Simulation summary

With r²SCAN, we obtain for Hf3NbCo8 (space group R3m) a cell length a of 4.853 Å and a length of lattice vector c of 23.75 Å.

With r²SCAN, we obtain for VIrCoAl (space group F-43m) a cell length a of 5.915 Å.

Calculations on Ni6Zn2C (space group P4/mmm) with PBEsol yield a cell length a of 3.701 Å, a length of lattice vector c of 6.924 Å, a calculated density of 8.665 g/cm^3, a mean distance to the closest neighbouring atom of 2.122 Å and a mean nearest-neighbour distance of Ni of 2.050 Å.

With PBEsol, we obtain for Rb_Ba in barium silicide (space group P6/mmm) (1 in 12) a cell length a of 4.081 Å, a length of lattice vector c of 5.037 Å, a mean distance between the dopant and its 12 nearest neighbours of 3.487 Å and a relative change in volume per atom of 0.414 %.

With r²SCAN, we obtain for Zr4Zn3Al (space group P4/mmm) a cell length a of 3.124 Å, a length of lattice vector c of 15.21 Å, a calculated density of 6.579 g/cm^3, a mean distance to the closest neighbouring atom of 2.903 Å and a shortest interatomic distance d_min of 2.884 Å.

Calculations on MgZn2SSe2 (space group Imm2) with HSE06 yield a cell length a of 4.014 Å, a b-axis length of 4.032 Å, a length of lattice vector c of 17.08 Å, a calculated density of 4.145 g/cm^3, a mean distance to the closest neighbouring atom of 2.438 Å and a shortest interatomic distance d_min of 2.389 Å.

With r2SCAN+D3(BJ), we obtain for SnZrNb2S8 (space group P2/m) a cell length a of 6.272 Å, a b-axis length of 3.514 Å and a length of lattice vector c of 11.63 Å.

Calculations on Ta_Mo in YMoN3 (space group C2/c) (1 in 8) with HSE06 yield a cell length a of 11.03 Å, a b-axis length of 9.486 Å, a length of lattice vector c of 6.235 Å, a mean distance between the dopant and its 4 nearest neighbours of 1.923 Å and a relative change in volume per atom of 0.981 %.

With r²SCAN, we obtain for Li_Hg (site 1 of 8) in Hg2SeTe (space group R3m) (12.5% Li) a cell length a of 4.471 Å, a length of lattice vector c of 87.78 Å, a mean distance between the dopant and its 4 nearest neighbours of 2.616 Å and a relative change in volume per atom of -2.475 %.

Measurements on PtS2 (P-3m1) find a = 3.543, c = 5.039 Å (Cd(OH)2 type, 293 K, X-ray powder diffraction). With r2SCAN+rVV10, we obtain for 1T-platinum disulphide (space group P-3m1) a cell length a of 3.548 Å and a length of lattice vector c of 5.210 Å.

Calculations on Gd substituting for Cd in zinc-blende CdSe (space group F-43m) (1 in 16) with PBEsol yield a cell length a of 6.125 Å, a mean distance between the dopant and its 4 nearest neighbours of 2.769 Å and a relative change in volume per atom of 2.175 %.

Calculations on lanthanum sesquioxide (space group C2/m) (under -1% of biaxial strain in the (11-20) plane) with PBEsol yield a cell length a of 6.695 Å, a b-axis length of 3.945 Å and a length of lattice vector c of 5.976 Å.